Computed values

Within r²SCAN+rVV10, Pm-3m NdCd (110) grown on P31c Si3N4 (10-10) (remark: this method failed a lab check: work of separation) is found to have a W_sep of 2.76 J m-2.
CuPt-ordered GaAs0.5P0.5 was studied in HSE06 with spin-orbit coupling where it matters, over all directions, where its m_e* equals 0.24 mₑ.
Within r²SCAN+rVV10, R-3m CuGaO2 (01-12) grown on Fm-3m MgO (100) is found to have a W_sep of 1.54 J m-2, a minimum interfacial distance of 1.98 Å and a potential step due to the interface dipole of 1.78 eV.
Within r²SCAN+rVV10 with HSE06 band edges, Fm-3m Xe (111)/Pna21 CdP2 (100) is found to have a VBO (Xe − CdP2) of -3.14 eV and a CBO (Xe − CdP2) of 1.71 eV.
Within r²SCAN+rVV10 with HSE06 band edges, Fm-3m ThO2(110) on Im-3 IrP3(110) is found to have a VBO (ThO2 − IrP3) of -3.96 eV and a CBO (ThO2 − IrP3) of 1.38 eV.
Within r2SCAN, TiMo7 intermetallic [P4/mmm, tetragonal] is found to have a ΔE_f of -0.09 eV atom⁻¹.
The (221) surface of YNi4Si [Cmmm] (no spin) was studied in r2SCAN, where its surface energy γ equals 2.05 J m-2.
a Fd-3m ZrMo2 (111)/Fm-3m ZrO2 (111) stack was studied in r²SCAN+rVV10 with HSE06 band edges (remark: this method failed a lab check: a barrier's change between two metals on one substrate), where its electron barrier height equals 0.834 eV and its hole barrier height equals 4.16 eV.